DFT results

Formula  Space group  Functional  400–700 nm absorption cross section per volume of a sphere in water in the small-particle limit [μm²/μm³]  700–1350 nm absorption cross section per volume of a sphere in water in the small-particle limit [μm²/μm³]
Cu2Ni3La  Cmmm, no. 65  r2SCAN  18  3.8
Pt8Sr2P  Amm2, no. 38  r2SCAN  16  4.3
SrMo2Ge2C  P4/mmm  r2SCAN  13  4.0
CaY4Pt5  P4/mmm  r2SCAN  30  7.7
Tm5NiPb3  P63/mcm  r2SCAN  15  6.3
Zn7Pt4Ca3  C2/m, no. 12  r2SCAN  22  3.6
Au2Bi2Sb  R-3m  r²SCAN+rVV10  5.4  1.3
InAuAg6  P4/mmm, no. 123  r2SCAN  31  1.3
Hf3GeC2  P63/mmc  r2SCAN  16  5.7
Cu2RhHf3  Cmmm, no. 65  r2SCAN  23  5.0
Ir2Y3  R-3c, no. 167  r2SCAN  14  6.5
Al3ZnNb2  P63/mmc, no. 194  r2SCAN  13  5.2
SnPd2Mg2  P4/mbm, no. 127  r2SCAN  18  2.7
PtMgSr2  Cmcm, no. 63  r2SCAN  37  7.3
Pt6TaSc  P4/mmm, no. 123  r2SCAN  6.6  2.1
Al6Co  Cmcm, no. 63  r2SCAN  8.4  2.6